compound; space group; case; functional; result
NaCrSi2O6(1 0 0); C2/c, no. 15; top layer half a plane of NaCr, then O; r2SCAN+U; "displacement of surface sodium atoms away from the middle of the slab -0.01 Å; displacement of surface chromium atoms away from the middle of the slab -1.05 Å"
monoclinic fergusonite lutetium orthoniobate(1 1 0); -; top layer LuO, then O; r2SCAN meta-GGA; "displacement of surface lutetium atoms away from the middle of the slab -0.33 Å; displacement of surface oxygen atoms away from the middle of the slab 0.15 Å"
CaAg4(1 2 1); I4/m, no. 87; top layer CaAg4, then CaAg4; r2SCAN meta-GGA; displacement of surface calcium atoms away from the middle of the slab 0.26 Å
Ni3Sb4O6F6(1 1 0); I-43m, no. 217; top layer half a plane of Ni2F2, then Sb; r2SCAN+U; "displacement of surface fluorine atoms away from the middle of the slab 0.10 Å; displacement of surface nickel atoms away from the middle of the slab -0.25 Å"